Calculated properties

DFT-r2SCAN gives an O atom (bonded to 1 In and 2 Ga; 2.40 Å from the defect) at an O vacancy (charge +2; the missing O was bonded to 1 In and 2 Ga; nearest metals Ga at 2.0 Å, Ga at 2.1 Å, In at 2.2 Å, Ga at 3.3 Å and Ga at 3.5 Å) in amorphous In-Ga-O with In:Ga = 1:2 (remark: not checked against measurements; a learned potential made the glass; without the cell's charged background, about 0.2 eV higher per unit of positive charge; with the core hole its sign may differ) an O 1s BE shift (initial state only) vs. mean O BE of the defect-free film of 0.22 eV and an O 1s binding energy shift in the initial-state approximation, relative to the same atom without the defect of 0.49 eV.
RPBE predicts that Ru/Pt(100), single adatom at a close-packed step (remark: the same calculation in r2SCAN+rVV10 missed its lab check on metal adatoms) has an E_ads(step foot) relative to the gas-phase atom (negative = exothermic) of -4.947 eV.
HSE06 ΔSCF on r²SCAN+rVV10 geometries predicts that a C atom (bonded to 3 C) of adsorbed Pt(MeCp)Me3 (with a ligand detached from its metal) on pristine AlN (10-10) facet (coverage 1.08 per nm²) (remark: not checked against measurements; partly dissociated, with a bond stretched by over 18%) has a core-level C 1s binding-energy shift (relative to C bonded to 3 C and Pt in gaseous Pt(MeCp)Me3) of -1.03 eV.
ωB97X-D3(BJ) predicts that the saddle point for the gas-phase RuOF4 + AlI3 → RuOF3I + AlFI2 ligand-exchange reaction (singlet path, step 2 of 2) has an aluminum–fluorine distance for the bond that the reaction forms of 1.76 Å and an Al-F Mayer bond order (bond formed by the reaction) of 0.70.
DFT-HSE06 gives the P–P complex (P_C–P_Si) in 4H-SiC (4H polytype, charge +1, spin 1/2, on the hexagonal site of C and the quasi-cubic site of Si, about Cs symmetry, nucleus: Si with 4 C at 1.87 to 1.91 Å, 3.11 Å from the atom with the most spin, mean of 2 alike) (remark: this charge is never the stable one) a net unpaired spin inside the atomic Voronoi polyhedron of 0.013 electrons, a s-projected spin magnetization within the atom's PAW sphere of 0.002 electrons, a net p-electron spin within the atom's projector augmented-wave sphere of 0.003 electrons and an integrated d spin density inside the atomic PAW sphere of 0.002 electrons.
r²SCAN on HSE06 geometries gives the N–Sn complex (N_C–Sn_C) in cubic diamond (C) (charge 0, spin 1/2, about Cs symmetry, nucleus: C with 4 C at 1.53 to 1.54 Å, 3.72 Å from the atom with the most spin, mean of 2 alike) a net unpaired spin inside the atomic Voronoi polyhedron of 0.011 electrons.
DFT-r2SCAN predicts that the S–Zr complex (S_O–Zr_Hf) in monoclinic HfO2 (in its lowest form at each charge) (remark: not checked against measurements) has a minimum eigenvalue of the elastic dipole tensor P(q = +2), electron chemical potential at the VBM (positive for a defect that expands the host) of 5.1 eV, a median eigenvalue of Pij for q = +2 and EF = Ev (positive = lattice expansion) of 12.3 eV and a highest principal component of the elastic dipole tensor, P_max (charge state +2, Fermi level at the valence band maximum, positive for expansion of the host) of 19.4 eV.
LAK on r²SCAN geometries predicts that an O atom (bonded to 3 In; 3.25 Å from the defect) at an O vacancy holding two H (charge 0; as two H on metals; the missing O was bonded to 3 In; nearest metals In at 2.2 Å, In at 2.3 Å, In at 2.4 Å, In at 3.2 Å and In at 3.2 Å) in amorphous In2O3 (remark: such values missed their lab check; a learned potential made the glass) has an oxygen-17 quadrupolar coupling C_Q of 5.66 MHz.
TASK on r²SCAN+rVV10 geometries predicts that an orthorhombic (Pca2_1) Hf0.5Zr0.5O2(001) ferroelectric capacitor with W(110) electrodes at zero bias (8 cation planes thick, ordered alloy, bcc W strained to fit the film, abrupt single-domain model, polarization counted from cubic fluorite, with Ru in place of the metal of the electrode's first plane at its top interface, polarized toward the top interface) (remark: the same calculation in HSE06 missed its lab check; an electrode reconstructed) has a φBn at the interface where P points from the electrode into the film of 1.96 eV, an n-type Schottky barrier with polarisation pointing towards the interface of 2.86 eV, a hole barrier height for polarization directed away from the interface of 3.41 eV and a hole barrier height for polarization directed toward the interface of 2.50 eV.
HISS predicts that Se replacing O (Se_O) in m-ZrO2 (on the O site with 3 Zr neighbours at a mean 2.09 Å, net spin 0 μB at charge +2 and 1 μB at charge +1, in a metastable form at charge +2) (remark: it has rearranged away from the named sites; one charge is never the lowest (negative U)) has a mass-weighted atomic displacement between the relaxed +2 and +1 charge states of 4.52 amu^½ Å and a maximum atomic displacement between charge states +2 and +1 of 0.38 Å.
PBEsol ΔSCF on HSE06 geometries predicts that a Si atom (bonded to 4 O at 1.57 to 1.77 Å; 2.8 Å from the defect's centre; 4.6 Å into the amorphous SiO2 from the interface) at an O vacancy (charge +2; 3.2 Å into the amorphous SiO2 from the interface) in a stack of a-SiO2/a-InGaZnO4 stack (remark: atoms' shifts narrowly missed their lab check; one small model of the interface; includes a wider rearrangement of the stack; atoms move off their sites; the frozen core made Si's shifts 12% too large in test molecules) has a total minus initial-state Si 2p BE shift, both measured from the mean line inside the amorphous SiO2 with the defect absent of -0.19 eV.
DFT-r2SCAN gives W-doped Σ7 (321)[-111] symmetric tilt grain boundary in fcc Cu (most stable site, one solute atom per 0.96 nm²) a solute-to-nearest-Cu distance for the W solute of 2.52 Å, a Bader charge of solute W of 0.64 e, a m_Hirshfeld of the W solute of 0.00 μ_B and a tungsten solute atomic volume from Voronoi analysis of 13.6 Å³.
r²SCAN ΔSCF on HSE06 geometries gives a Ga atom (bonded to 4 O at 1.82 to 1.89 Å; 3.3 Å from the defect's centre; 0.5 Å into the amorphous Al2O3 from the interface) at an O vacancy with added 2 H (charge +4; 2.5 Å into the β-Ga2O3 from the interface) in a stack of amorphous Al2O3 on β-Ga2O3(-201) (remark: atoms' shifts narrowly missed their lab check; one small model of the interface; the glass has partly ordered; includes a wider rearrangement of the stack; atoms move off their sites; the passivant doesn't stay bonded at the defect; includes this model's interface dipole) a Ga 2p XPS binding-energy shift relative to the mean peak position in defect-free β-Ga2O3 of 1.38 eV.
r²SCAN+rVV10 predicts that the reaction La-O + H2 → La-H + H-O of one molecule with one La-O bond in amorphous La2O3 (at one 2.44 Å bond picked for a low transition state, with the attacked La bonded to 6 O, and the leaving O to 4 La at angles of 90°, 119° and 137° to the bond, at the transition state) (remark: a learned potential made the glass; the attacked bond doesn't fully break) has a Bader charge on the attacked La atom of 2.08 e, a Bader effective charge of the departing O atom of -1.35 e, a Bader charge of the molecule's attacking hydrogen of -0.39 e and a net atomic charge of the transferred H from Bader analysis of 0.28 e.
LAK on r²SCAN geometries gives an O atom (bonded to 1 In and 3 Zn; 2.51 Å from the defect) at an O vacancy with one H 2.1 Å away (charge -1; as H on metal; the missing O was bonded to 2 In and 2 Zn; the metals nearest to the vacant site are Zn at 1.7 Å, In at 2.0 Å, Zn at 2.3 Å, In at 2.6 Å and Zn at 2.6 Å) in amorphous In-Zn-O with In:Zn = 1:3 (remark: such values missed their lab check; a learned potential made the glass; it may ionize in a larger cell; metals trap two of the electrons, and in HSE06 such forms are almost never as stable as charge +1; the sign means little, as η is near 1) an oxygen-17 quadrupolar coupling C_Q of -2.68 MHz.
PBEsol (partly with r²SCAN force constants) + T-matrix and Boltzmann transport predicts that S replacing O (S_O) in tetragonal rutile SnO2 (neutral, averaged over directions) (remark: the same calculation in r2SCAN missed its lab check) has a κL at 300 K with 1 × 10¹⁷ defects/cm³ of 38.4 W/(m·K), a lattice thermal conductivity at 300 K for a defect concentration of 1 × 10¹⁸ cm⁻³ of 38.2 W/(m·K), a phononic thermal conductivity at 300 K with 1 × 10¹⁹ defects per cubic centimetre of 37.1 W/(m·K), a lattice contribution to the thermal conductivity at 300 K with 1 × 10²⁰ defects per cm³ of 29.7 W/(m·K) and a lattice thermal conductivity (LTC) with 1 × 10^21 defects/cm^3 at T = 300 K of 15.3 W/(m·K).
DFT-PBEsol predicts that the band of the symmetric Al-O stretch of OH bonded to two Al (one mode per cell) on amorphous Al2O3 with 7.2 OH per nm² (1.1 nm² cell) (remark: not checked against measurements; one small patch, and a learned potential made the glass; less sure, as it couples to atoms that were held) has a per-cell infrared absorption intensity for light polarized normal to the surface of 12 km/mol.
r²SCAN molecular dynamics predicts that the recoil ejection of Mg from the surface of initially bare MgO(100) surface with O replaced by 2 F (11.4 per nm²) (kick along the outward normal to the Mg atom, which has 5 Mg-F bonds to the surface and lies 0.45 Å below the highest atom, 1.41 nm² cell at 0 K, one trajectory after a recoil of 15.9 eV) has an instantaneous Ek of Mg in the surface-normal direction at 4.84 fs of 15.21 eV, an instantaneous Ek of Mg in the surface-normal direction at 9.85 fs of 13.56 eV, an instantaneous Ek of Mg in the surface-normal direction at 14.33 fs of 11.35 eV, an instantaneous Ek of Mg in the surface-normal direction at 20.39 fs of 8.28 eV, an instantaneous Ek of Mg in the surface-normal direction at 27.55 fs of 5.84 eV and an instantaneous Ek of Mg in the surface-normal direction at 34.56 fs of 4.38 eV.
LDA on r²SCAN+rVV10 geometries predicts that a shorted metal/Al0.67Sc0.33N/metal structure ((0001)-oriented wurtzite film, Ru(0001) electrodes) (8 cation planes thick, ordered alloy with zigzag chains of the rarer cation, hcp Ru strained to fit the film, abrupt single-domain model, with 1/3 N removed for each outermost cation at its top interface, at the bottom electrode) (remark: the same calculation in r2SCAN+rVV10 missed its lab check; includes any change in the interface's bonding) has a change in electron Schottky barrier height on polarization reversal (P away from minus toward the electrode) of -0.37 eV.
ωB97M-V/SMD//B3LYP-D4 with 12 explicit outer waters and a learned potential's vibrations gives the aqueous conversion of [Sr(C2HO4)(H2O)6]⁺ (square antiprismatic, singlet, ligand bound by 2 carboxyl O, protonated at carboxyl O) to [Sr(C2HO4)(H2O)7]⁺ (dodecahedral, singlet, ligand bound by 1 carboxyl O, protonated at carboxyl O) (balanced by liquid water; ligand, in any protonation state: oxalate) (remark: not checked against measurements; unsure by about 10 kJ/mol) a standard Gibbs free energy change at 25 °C of 9.0 kJ mol⁻¹.
r²SCAN+rVV10//rev-vdW-DF2 gives SiHF(ads) → SiH(ads) + F(ads) on CoSi2(110) with mixed Co/Si termination (remark: not checked against measurements) a surface reaction energy ΔE, each adsorbate in its own cell of -0.39 eV.
HISS predicts that Ir replacing Zn (Ir_Zn) in wurtzite ZnO (net spin 1 μB at charge +2 and 2 μB at charge +1) (remark: the carrier changes its orbital on the way; such barriers missed their lab check, and real ones can be far lower) has a classical thermal barrier for electron capture from the 1D configuration-coordinate model, starting charge state +2 of 0.04 eV, a Marcus barrier for conduction-band electron capture by the +2 charge state of 0.05 eV and a Marcus activation energy for hole capture by the defect in charge state +1 of 0.09 eV.
LC-ωPBE-D3(BJ)/SMD//B3LYP-D4 predicts that Si–O bond cleavage in Si(OH)2F-OSiH3 (a cluster model of SiO2) by F⁻ in aqueous solution (2 further explicit waters, etchant at 1 mol/L, associative path) (remark: this method missed its lab check; the change with temperature is unreliable) has a log₁₀(k_TST/s⁻¹) per bond (80 °C, [etchant] = 1 M) of 3.9.
ωB97M-V/C-PCM//B3LYP-D4 gives the aqueous cleavage of the Si-Si bond of Si(SiH3)(OH)2-SiH3 (a cluster model of silicon) by F⁻ (4 further explicit waters, etchant at 1 mol/L, associative path) (remark: this method missed its lab check) a ΔG(separated reactants → reactant complex) at 25 °C of 4.1 kJ mol⁻¹, a ΔG of TS1 for Si-F bond formation at 25 °C with respect to the separate reactants of 35.9 kJ mol⁻¹, a ΔG of the first intermediate (adduct) vs. separated reactants at 25 °C of 18.9 kJ mol⁻¹, a Gibbs energy change from the separated reactants to transition state 2 (Si–Si bond scission) at 25 °C of 28.1 kJ mol⁻¹, a free energy of intermediate 2, with the bond cleaved and a new group on the centre, relative to the isolated reactants at 25 °C of 11.7 kJ mol⁻¹ and a relative Gibbs energy of the post-reaction complex (25 °C, separated reactants as zero) of -94.2 kJ mol⁻¹.
harmonic transition-state theory on r²SCAN+rVV10//rev-vdW-DF2 predicts that the reaction Rh(C2H4)2(acac)* → Rh(C2H4)(acac)* + C2H4* on Rh(111) precovered with 7.6 CO per nm² (1.57 nm² cell, acac: acetylacetonate) (remark: the same calculation in rev-vdW-DF2 missed its lab check on clean surfaces' barriers; the barrier may be far too high, as the path may not begin at the reactant's lowest pose; a lower path may have been missed; any barrier to entering the layer is left out; no saddle was found on the path; the slab's lower magnetic state isn't used; may be too fast, as any rise to the separated fragments isn't counted) has a log10 of the reactive sticking probability at 300 °C, assuming no blocking by the layer of 0.0.
r²SCAN+rVV10//rev-vdW-DF2 predicts that the reaction CH3CH2CH2CH* → CH3CH2CH2C* + H* on Al/Cu-terminated θ-CuAl2(101) (remark: not checked against measurements) has a surface reaction energy ΔE, each adsorbate in its own cell of 0.32 eV.
DFT-r2SCAN predicts that Ru2Al3 (#139) (Os2Al3-type structure, in shear on (010) along [100], other stresses relaxed) (remark: not checked against measurements; in r2SCAN an instability sets in before the peak) has a shear strain (engineering) at peak stress of 32.4 %.
DFT-PBEsol predicts that the band of the bend of OH bonded to Si (mixed with the motion of the slab's own bonds; the lower in wavenumber of 2 such; one mode per cell) at the reacting site after the step Mo(CO)6 → Mo(CO)5* + CO on α-cristobalite SiO2(101) slab bearing 4.9 single silanols (≡Si-OH) per square nanometer of surface (1.6 nm² cell) (remark: not checked against measurements; the product may have lower forms; less sure, as it couples to atoms that were held) has a per-cell infrared absorption intensity for light polarized normal to the surface of 36 km/mol.
DFT-r2SCAN gives hydrogen interstitial defect in amorphous In-Ga-Zn oxide of metal composition In:Ga:Zn = 5:1:6 (162-atom sample no. 2, Fermi level at the conduction band minimum, against ½H2) (remark: a learned potential made the glass; the activation energy is too high, to judge by measurements) a ΔEf(min) + ΔEm(long-range) for charge state +1 of -0.38 eV.
r²SCAN+rVV10 on rescaled r²SCAN geometries gives F at an interstitial site (F_i) in ZrSi2 (#63) (under 1 bar of F2, if no compound forms) (remark: not checked against measurements; beyond the dilute limit, so only a formal value) a log10 of the fluorine solubility (atoms per host atom) at 100 °C of 8.2, a log10 of the fluorine solubility (atoms per host atom) at 400 °C of 2.5 and a log10 of the fluorine solubility (atoms per host atom) at 800 °C of 0.0.
DFT-r2SCAN predicts that a Zn atom (bonded to 4 O; 3.69 Å from the defect) at an O vacancy holding one H (charge -1; as H on metal; the missing O was bonded to 3 In; nearest metals In at 1.8 Å, In at 2.0 Å, In at 3.0 Å, In at 3.5 Å and Zn at 3.5 Å) in amorphous In-Zn-O with In:Zn = 2:1 (remark: not checked against measurements; a learned potential made the glass; it may ionize in a larger cell; metals trap two of the electrons, and in HSE06 such forms are almost never as stable as charge +1; includes a lasting rearrangement of the glass; without the cell's charged background, about 0.2 eV higher per unit of positive charge; with the core hole its sign may differ) has a Zn 1s BE shift (initial state only) vs. mean Zn BE of the defect-free film of 0.14 eV and a Zn 1s binding energy shift in the initial-state approximation, relative to the same atom without the defect of -0.14 eV.
DFT-HSE06 predicts that near-interfacial V_O defect with one S atom added, a-Al2O3 on a-SiO2 (0.6 Å into the amorphous Al2O3 from interface 1) (remark: one site in one model; includes a wider rearrangement of the stack; its depth differs with its charge; this method missed its lab check) has a (+2/0) charge transition level above the VBM of amorphous Al2O3 of 1.39 eV.